Calculated properties

HSE06-D3(BJ)//r²SCAN+rVV10 gives the reaction O-SiMe3* + ZrCp(NMe2)3 → O-Zr(C5H5)(NMe2)2* + SiMe3(NMe2) (inhibitor's displacement; following O-H* + SiMe3(NMe2) → O-SiMe3* + HNMe2; the grafted Si is bonded to one O of the surface) on hydroxylated α-cristobalite SiO2(101) with 4.9 single silanols per nm² (1.63 nm² supercell) (remark: not checked against measurements) an adsorption energy before reaction (negative if bound) of -1.23 eV, a reaction energy (from the separated reactants to the separated products) of -0.71 eV, a reaction energy (from the separated reactants to the separated products, at the best site found) of -0.83 eV and a reaction energy (from the separated reactants to the adsorbed products, before desorption) of 0.31 eV.

r²SCAN+rVV10 gives the etch step H2O2(g) → H2O (near the surface, with no covalent bond to it) + O (on the site's own Si and its neighbour Ge), with the surface's Si-Ge (the named bond) parted (the first reaction of H2O2 near the Si-Ge dimer bond of (*Ge)2(*GeH)SiH; Ge in place of three of the site's Si neighbours) on Si(100)-(2×1):H with one H on each dimer atom (1.18 nm² supercell) (remark: not checked against measurements) an adsorption energy before reaction (negative if bound) of -0.25 eV and a reaction energy (from the separated reactants to the product) of -4.73 eV.